Relaxed structures from a DFT study of Ag on Ge's site at the Lomer edge dislocation in Ge (Fd-3m)

They can include metastable forms and reference structures, such as a clean host or a free molecule. Learned potentials proposed many of the starting structures, and made any amorphous part.

The defect in the dipole's cell (AgGe559, charge -1), relaxed in r2SCAN:
560
Lattice="19.962 -20.1924 -2.0262 19.9653 20.1924 1.9898 0 0 16.0607" pbc="T T T"
Ge 20.049 -18.033 -0.025
Ge 22.154 -16.588 -0.026
Ge 18.17 -16.548 -0.023
Ge 20.485 -12.27 -0.021
Ge 24.5 -12.269 -0.026
Ge 16.577 -12.209 -0.016
Ge 12.642 -12.083 -0.011
Ge 14.649 -10.764 -0.014
Ge 18.552 -10.794 -0.017
Ge 22.496 -10.82 -0.024
Ge 26.569 -10.846 -0.028
Ge 8.624 -6.769 -0.003
Ge 12.628 -6.774 -0.01
Ge 16.511 -6.612 -0.013
Ge 20.389 -6.493 -0.019
Ge 24.427 -6.452 -0.024
Ge 28.564 -6.307 -0.029
Ge 32.676 -6.309 -0.033
Ge 10.628 -5.479 -0.005
Ge 6.755 -5.265 0.001
Ge 14.497 -5.271 -0.01
Ge 18.348 -5.061 -0.016
Ge 22.332 -5.037 -0.019
Ge 26.402 -4.958 -0.025
Ge 34.845 -4.969 -0.038
Ge 30.62 -4.778 -0.033
Ge 9.397 -1.309 -0.008
Ge 11.887 -1.316 -0.009
Ge 5.649 -0.808 -0.007
Ge 15.648 -0.825 -0.015
Ge 19.683 -0.751 -0.016
Ge 1.61 -0.743 -0.011
Ge 23.725 -0.697 -0.018
Ge 37.499 -0.692 -0.045
Ge 27.83 -0.558 -0.024
Ge 33.395 -0.553 -0.035
Ge 18.947 15.188 1.922
Ge 19.692 -19.442 1.983
Ge 22.334 -15.154 1.983
Ge 18.352 -15.129 1.985
Ge 20.392 -13.697 1.985
Ge 24.425 -13.736 1.981
Ge 16.511 -13.581 1.99
Ge 10.617 -9.423 1.999
Ge 14.647 -9.424 1.993
Ge 18.551 -9.398 1.99
Ge 22.496 -9.367 1.984
Ge 26.571 -9.341 1.98
Ge 30.614 -9.335 1.975
Ge 8.595 -8.099 2.005
Ge 12.638 -8.105 1.997
Ge 16.576 -7.982 1.994
Ge 20.482 -7.921 1.989
Ge 24.499 -7.92 1.983
Ge 28.586 -7.827 1.978
Ge 10.639 -4.174 1.999
Ge 6.865 -3.897 2.004
Ge 14.416 -3.908 1.996
Ge 18.168 -3.643 1.991
Ge 22.153 -3.602 1.988
Ge 26.271 -3.495 1.983
Ge 34.971 -3.499 1.966
Ge 30.621 -3.242 1.975
Ge 8.87 -2.596 2
Ge 12.414 -2.604 1.998
Ge 5.197 -2.199 2.002
Ge 16.093 -2.222 1.993
Ge 20.046 -2.158 1.991
Ge 24.069 -2.114 1.989
Ge 37.171 -2.119 1.963
Ge 28.245 -1.973 1.983
Ge 32.994 -1.975 1.971
Ge 8.282 1.978 2
Ge 13.011 1.966 1.993
Ge 4.109 2.117 2.001
Ge 17.181 2.107 1.991
Ge 21.202 2.152 1.99
Ge 25.152 2.216 1.989
Ge 36.062 2.225 1.969
Ge 28.832 2.602 1.983
Ge 32.377 2.602 1.98
Ge 10.644 3.244 1.995
Ge 6.306 3.499 1.998
Ge 14.979 3.487 1.991
Ge 19.095 3.596 1.993
Ge 23.078 3.638 1.993
Ge 26.826 3.904 1.989
Ge 34.379 3.907 1.975
Ge 30.603 4.177 1.981
Ge 8.621 7.83 1.996
Ge 12.67 7.825 1.99
Ge 16.721 7.869 1.96
Ge 20.745 7.912 1.986
Ge 24.627 8.001 2.011
Ge 28.573 8.111 1.991
Ge 10.646 9.335 1.994
Ge 14.683 9.335 1.986
Ge 18.698 9.308 1.964
Ge 22.639 9.44 2.04
Ge 26.56 9.436 1.995
Ge 30.589 9.432 1.983
Ge 24.691 13.602 1.998
Ge 16.872 13.737 1.989
Ge 20.873 13.736 2.033
Ge 22.869 15.179 1.952
Ge 20.051 -18.03 3.99
Ge 22.156 -16.587 3.991
Ge 18.171 -16.547 3.991
Ge 20.486 -12.268 3.993
Ge 24.501 -12.268 3.988
Ge 16.579 -12.208 3.997
Ge 12.646 -12.082 4.001
Ge 14.652 -10.763 4
Ge 18.554 -10.793 3.997
Ge 22.497 -10.82 3.991
Ge 26.571 -10.846 3.987
Ge 8.644 -6.769 4.011
Ge 12.638 -6.773 4.004
Ge 16.515 -6.611 4.001
Ge 20.392 -6.493 3.995
Ge 24.43 -6.452 3.991
Ge 28.568 -6.307 3.985
Ge 32.686 -6.313 3.974
Ge 10.643 -5.475 4.007
Ge 6.788 -5.256 4.014
Ge 14.504 -5.269 4.004
Ge 18.352 -5.06 3.999
Ge 22.335 -5.036 3.995
Ge 26.405 -4.958 3.99
Ge 34.862 -4.977 3.963
Ge 30.627 -4.78 3.981
Ge 9.398 -1.308 4.008
Ge 11.889 -1.316 4.007
Ge 5.65 -0.807 4.011
Ge 15.649 -0.825 4.001
Ge 19.683 -0.751 3.999
Ge 1.614 -0.744 4.004
Ge 23.725 -0.697 3.997
Ge 37.503 -0.691 3.967
Ge 27.831 -0.558 3.991
Ge 33.395 -0.553 3.977
Ge 7.873 0.566 4.008
Ge 13.419 0.551 4.002
Ge 3.766 0.701 4.01
Ge 17.525 0.69 3.999
Ge 21.566 0.745 3.998
Ge 25.601 0.819 3.996
Ge 35.624 0.823 3.974
Ge 29.361 1.312 3.99
Ge 31.854 1.311 3.986
Ge 10.649 4.779 4.003
Ge 14.852 4.947 4
Ge 6.439 4.962 4.006
Ge 18.915 5.029 4
Ge 22.89 5.053 4.001
Ge 26.736 5.267 3.997
Ge 34.464 5.269 3.982
Ge 30.6 5.479 3.989
Ge 8.596 6.311 4.004
Ge 12.698 6.308 3.999
Ge 16.818 6.442 3.997
Ge 20.853 6.491 4.002
Ge 24.72 6.611 4.005
Ge 28.598 6.776 3.995
Ge 32.597 6.777 3.985
Ge 18.805 10.705 3.952
Ge 14.709 10.846 3.989
Ge 26.539 10.78 4.002
Ge 16.827 12.22 3.974
Ge 24.586 12.228 4.01
Ag 20.672 12.304 4.03
Ge 12.686 12.357 3.995
Ge 19.124 16.577 3.969
Ge 23.103 16.561 3.987
Ge 21.216 18.04 3.985
Ge 22.633 10.774 4.107
Ge 19.689 -19.437 5.998
Ge 18.352 -15.126 5.998
Ge 22.335 -15.15 5.997
Ge 20.392 -13.694 5.999
Ge 24.427 -13.734 5.996
Ge 16.512 -13.579 6.004
Ge 10.635 -9.426 6.016
Ge 14.655 -9.424 6.009
Ge 18.556 -9.399 6.005
Ge 22.499 -9.367 5.999
Ge 26.575 -9.341 5.995
Ge 30.62 -9.332 5.989
Ge 8.621 -8.102 6.018
Ge 12.649 -8.104 6.012
Ge 16.582 -7.982 6.008
Ge 20.486 -7.92 6.003
Ge 24.503 -7.919 5.998
Ge 28.591 -7.826 5.993
Ge 10.643 -4.174 6.015
Ge 6.868 -3.891 6.021
Ge 14.418 -3.908 6.012
Ge 18.169 -3.643 6.006
Ge 22.154 -3.602 6.003
Ge 26.273 -3.495 5.998
Ge 34.972 -3.505 5.973
Ge 30.623 -3.243 5.989
Ge 8.875 -2.595 6.017
Ge 12.417 -2.604 6.015
Ge 5.221 -2.174 6.04
Ge 16.094 -2.222 6.009
Ge 20.047 -2.158 6.007
Ge 24.07 -2.114 6.004
Ge 37.171 -2.122 5.966
Ge 28.246 -1.973 5.997
Ge 32.996 -1.977 5.981
Ge 8.284 1.979 6.016
Ge 13.012 1.966 6.01
Ge 4.11 2.118 6.018
Ge 17.182 2.107 6.008
Ge 21.203 2.151 6.007
Ge 25.153 2.214 6.005
Ge 36.062 2.225 5.981
Ge 28.833 2.601 5.998
Ge 32.377 2.602 5.993
Ge 10.646 3.245 6.011
Ge 6.308 3.5 6.014
Ge 14.981 3.487 6.01
Ge 19.096 3.596 6.009
Ge 23.08 3.636 6.009
Ge 26.827 3.903 6.005
Ge 34.38 3.907 5.988
Ge 30.603 4.177 5.996
Ge 8.624 7.831 6.011
Ge 12.678 7.828 6.006
Ge 16.742 7.883 6.024
Ge 20.75 7.903 6.023
Ge 24.674 7.953 6.031
Ge 28.583 8.109 6.001
Ge 10.651 9.336 6.009
Ge 14.694 9.338 5.998
Ge 18.725 9.334 5.986
Ge 26.572 9.431 6.006
Ge 30.595 9.433 5.996
Ge 24.736 13.606 6.01
Ge 16.886 13.713 5.972
Ge 21.023 13.715 6.021
Ge 19.001 15.109 5.96
Ge 22.697 9.361 6.06
Ge 22.945 15.217 6.051
Ge 20.05 -18.023 8.004
Ge 22.156 -16.582 8.004
Ge 18.169 -16.542 8.003
Ge 20.487 -12.268 8.009
Ge 24.503 -12.267 8.004
Ge 16.581 -12.209 8.013
Ge 12.651 -12.085 8.019
Ge 14.655 -10.765 8.016
Ge 18.556 -10.793 8.013
Ge 22.499 -10.819 8.006
Ge 26.573 -10.845 8.002
Ge 8.638 -6.77 8.025
Ge 12.635 -6.773 8.02
Ge 16.515 -6.612 8.017
Ge 20.392 -6.493 8.011
Ge 24.429 -6.452 8.006
Ge 28.565 -6.306 8
Ge 32.674 -6.309 7.992
Ge 10.636 -5.477 8.023
Ge 6.777 -5.257 8.027
Ge 14.502 -5.27 8.019
Ge 18.351 -5.061 8.014
Ge 22.334 -5.036 8.011
Ge 26.403 -4.957 8.005
Ge 34.834 -4.959 7.987
Ge 30.62 -4.777 7.998
Ge 9.401 -1.306 8.024
Ge 11.891 -1.317 8.024
Ge 5.664 -0.795 8.042
Ge 15.649 -0.826 8.017
Ge 19.684 -0.751 8.016
Ge 1.61 -0.738 8.024
Ge 23.726 -0.697 8.013
Ge 37.506 -0.695 7.98
Ge 27.832 -0.558 8.006
Ge 33.395 -0.556 7.991
Ge 7.883 0.574 8.031
Ge 13.42 0.551 8.019
Ge 3.77 0.702 8.027
Ge 17.525 0.689 8.016
Ge 21.567 0.743 8.014
Ge 25.602 0.818 8.012
Ge 35.624 0.821 7.982
Ge 29.362 1.311 8.005
Ge 31.857 1.311 7.999
Ge 10.651 4.781 8.018
Ge 14.846 4.939 8.025
Ge 6.44 4.963 8.022
Ge 18.914 5.021 8.023
Ge 22.895 5.047 8.021
Ge 26.749 5.255 8.021
Ge 34.463 5.274 7.992
Ge 30.602 5.48 8.003
Ge 8.597 6.312 8.019
Ge 12.699 6.309 8.015
Ge 16.814 6.426 8.026
Ge 20.855 6.478 8.024
Ge 24.737 6.59 8.037
Ge 28.601 6.776 8.009
Ge 32.597 6.78 7.998
Ge 14.704 10.846 8.004
Ge 18.784 10.823 7.979
Ge 22.687 10.793 8.043
Ge 26.581 10.771 8.014
Ge 24.656 12.22 8.011
Ge 16.778 12.268 7.994
Ge 20.784 12.31 8.011
Ge 12.688 12.364 8.01
Ge 19.13 16.573 7.98
Ge 23.131 16.607 8.049
Ge 21.217 18.045 8.005
Ge 19.687 -19.432 10.007
Ge 22.335 -15.151 10.014
Ge 18.353 -15.129 10.016
Ge 20.392 -13.696 10.015
Ge 24.427 -13.734 10.011
Ge 16.512 -13.581 10.02
Ge 10.633 -9.425 10.03
Ge 14.654 -9.425 10.024
Ge 18.555 -9.399 10.021
Ge 22.499 -9.367 10.014
Ge 26.574 -9.341 10.01
Ge 30.617 -9.332 10.006
Ge 8.619 -8.101 10.034
Ge 12.648 -8.104 10.028
Ge 16.581 -7.982 10.024
Ge 20.485 -7.921 10.019
Ge 24.502 -7.919 10.014
Ge 28.589 -7.825 10.009
Ge 10.637 -4.176 10.03
Ge 6.866 -3.899 10.037
Ge 14.417 -3.911 10.027
Ge 18.168 -3.644 10.021
Ge 22.153 -3.603 10.019
Ge 26.271 -3.495 10.014
Ge 34.959 -3.495 9.996
Ge 30.617 -3.24 10.006
Ge 8.869 -2.596 10.031
Ge 12.414 -2.609 10.03
Ge 5.198 -2.203 10.036
Ge 16.092 -2.224 10.024
Ge 20.046 -2.16 10.022
Ge 24.069 -2.115 10.02
Ge 37.154 -2.104 9.99
Ge 28.243 -1.972 10.014
Ge 32.987 -1.97 10.001
Ge 8.295 1.988 10.032
Ge 13.01 1.962 10.03
Ge 4.11 2.124 10.032
Ge 17.181 2.103 10.026
Ge 21.203 2.147 10.025
Ge 25.154 2.213 10.022
Ge 36.061 2.23 9.989
Ge 28.836 2.597 10.017
Ge 32.378 2.6 10.009
Ge 10.649 3.249 10.027
Ge 6.311 3.502 10.029
Ge 14.978 3.481 10.031
Ge 19.096 3.59 10.029
Ge 23.08 3.633 10.027
Ge 26.832 3.897 10.028
Ge 34.378 3.91 9.996
Ge 30.605 4.175 10.01
Ge 8.627 7.832 10.027
Ge 12.681 7.829 10.022
Ge 16.763 7.918 10.015
Ge 20.766 7.917 10.024
Ge 24.663 7.978 10.034
Ge 28.588 8.106 10.018
Ge 10.653 9.338 10.024
Ge 14.694 9.345 10.016
Ge 18.762 9.378 10.001
Ge 22.693 9.4 10.045
Ge 26.584 9.429 10.022
Ge 30.601 9.43 10.013
Ge 24.733 13.588 10.022
Ge 16.845 13.734 10.006
Ge 20.875 13.701 10.038
Ge 18.934 15.16 10
Ge 22.903 15.151 10.025
Ge 20.049 -18.03 12.021
Ge 22.154 -16.587 12.019
Ge 18.169 -16.547 12.021
Ge 20.486 -12.269 12.024
Ge 24.502 -12.268 12.019
Ge 16.58 -12.211 12.029
Ge 12.649 -12.086 12.033
Ge 14.654 -10.765 12.031
Ge 18.554 -10.794 12.028
Ge 22.497 -10.82 12.022
Ge 26.571 -10.845 12.018
Ge 8.633 -6.77 12.043
Ge 12.632 -6.773 12.035
Ge 16.513 -6.612 12.032
Ge 20.39 -6.493 12.026
Ge 24.427 -6.452 12.022
Ge 28.563 -6.306 12.017
Ge 32.67 -6.308 12.011
Ge 10.633 -5.477 12.038
Ge 6.771 -5.259 12.047
Ge 14.5 -5.271 12.035
Ge 18.349 -5.061 12.03
Ge 22.333 -5.037 12.026
Ge 26.401 -4.958 12.021
Ge 34.829 -4.957 12.005
Ge 30.617 -4.775 12.015
Ge 9.396 -1.311 12.04
Ge 11.886 -1.325 12.038
Ge 5.659 -0.798 12.034
Ge 15.647 -0.829 12.032
Ge 19.683 -0.754 12.031
Ge 1.61 -0.731 12.034
Ge 23.726 -0.698 12.029
Ge 37.49 -0.668 11.99
Ge 27.83 -0.557 12.024
Ge 33.393 -0.551 12.01
Ge 13.414 0.541 12.033
Ge 7.88 0.571 12.032
Ge 3.769 0.703 12.035
Ge 17.524 0.684 12.031
Ge 21.567 0.74 12.03
Ge 25.603 0.818 12.028
Ge 35.613 0.84 11.994
Ge 29.361 1.312 12.025
Ge 31.855 1.313 12.02
Ge 10.652 4.782 12.034
Ge 6.44 4.963 12.037
Ge 14.858 4.955 12.03
Ge 18.919 5.031 12.032
Ge 22.895 5.056 12.032
Ge 26.74 5.267 12.032
Ge 34.467 5.266 12.01
Ge 30.604 5.477 12.019
Ge 8.598 6.313 12.035
Ge 12.701 6.311 12.031
Ge 16.83 6.454 12.028
Ge 20.857 6.493 12.034
Ge 24.728 6.611 12.041
Ge 28.604 6.774 12.025
Ge 32.601 6.774 12.014
Ge 14.696 10.848 12.025
Ge 18.762 10.818 12.022
Ge 26.579 10.77 12.03
Ge 24.656 12.22 12.034
Ge 16.764 12.275 12.02
Ge 20.76 12.283 12.036
Ge 12.682 12.366 12.028
Ge 19.107 16.597 12.011
Ge 23.093 16.56 12.035
Ge 21.211 18.045 12.018
Ge 22.684 10.798 12.052
Ge 19.688 -19.441 14.026
Ge 22.334 -15.153 14.029
Ge 18.351 -15.13 14.032
Ge 20.391 -13.697 14.03
Ge 24.425 -13.736 14.026
Ge 16.51 -13.581 14.037
Ge 10.63 -9.425 14.045
Ge 14.652 -9.424 14.039
Ge 18.554 -9.399 14.036
Ge 22.497 -9.368 14.03
Ge 26.572 -9.341 14.026
Ge 30.615 -9.332 14.022
Ge 12.645 -8.104 14.043
Ge 16.58 -7.982 14.04
Ge 20.484 -7.921 14.034
Ge 24.5 -7.919 14.029
Ge 28.587 -7.826 14.024
Ge 10.635 -4.177 14.047
Ge 14.415 -3.911 14.043
Ge 18.166 -3.644 14.037
Ge 22.152 -3.603 14.034
Ge 26.269 -3.495 14.029
Ge 34.961 -3.496 14.016
Ge 30.617 -3.238 14.023
Ge 8.866 -2.6 14.048
Ge 12.411 -2.609 14.047
Ge 5.203 -2.181 14.032
Ge 16.091 -2.225 14.04
Ge 20.044 -2.161 14.038
Ge 24.068 -2.116 14.035
Ge 37.138 -2.083 13.99
Ge 28.241 -1.973 14.029
Ge 32.988 -1.972 14.018
Ge 8.283 1.978 14.044
Ge 13.006 1.961 14.033
Ge 4.109 2.118 14.047
Ge 17.181 2.105 14.035
Ge 21.204 2.15 14.035
Ge 25.154 2.216 14.035
Ge 36.061 2.224 14.014
Ge 28.831 2.605 14.033
Ge 32.377 2.603 14.028
Ge 10.643 3.244 14.04
Ge 6.306 3.5 14.043
Ge 14.976 3.479 14.03
Ge 19.097 3.593 14.037
Ge 23.08 3.636 14.037
Ge 26.824 3.908 14.04
Ge 34.38 3.907 14.021
Ge 30.603 4.178 14.029
Ge 8.625 7.831 14.042
Ge 12.678 7.829 14.038
Ge 16.758 7.917 14.037
Ge 20.761 7.921 14.042
Ge 24.652 7.988 14.049
Ge 28.585 8.108 14.032
Ge 10.651 9.338 14.04
Ge 14.69 9.345 14.035
Ge 18.755 9.378 14.042
Ge 26.579 9.43 14.039
Ge 30.598 9.43 14.027
Ge 24.725 13.589 14.044
Ge 16.841 13.739 14.031
Ge 20.861 13.702 14.037
Ge 22.894 15.149 14.042
Ge 18.927 15.17 14.019
Ge 8.614 -8.102 14.051
Ge 6.855 -3.895 14.055
Ge 22.681 9.413 14.068
Ge 13.418 0.551 16.046
Ge 17.524 0.689 16.044
Ge 21.566 0.744 16.043
Ge 25.6 0.819 16.042
Ge 35.623 0.825 16.022
Ge 29.36 1.312 16.036
Ge 31.854 1.311 16.034
Ge 10.646 4.778 16.047
Ge 14.84 4.933 16.032
Ge 18.914 5.026 16.042
Ge 22.892 5.052 16.044
Ge 26.731 5.275 16.05
Ge 34.463 5.27 16.029
Ge 30.598 5.481 16.037
Ge 8.594 6.311 16.049
Ge 12.695 6.306 16.043
Ge 16.806 6.418 16.024
Ge 20.856 6.485 16.044
Ge 28.596 6.779 16.042
Ge 32.595 6.778 16.032
Ge 14.696 10.848 16.043
Ge 26.571 10.774 16.046
Ge 16.766 12.272 16.041
Ge 12.682 12.365 16.046
Ge 19.088 16.632 16.009
Ge 23.11 16.593 16.031
Ge 21.209 18.051 16.022
Ge 7.871 0.565 16.053
Ge 3.765 0.7 16.053
Ge 6.438 4.962 16.052
Ge 24.713 6.621 16.058
Ge 18.771 10.826 16.056
Ge 22.657 10.82 16.076
Ge 24.644 12.221 16.056
Ge 20.751 12.338 16.072
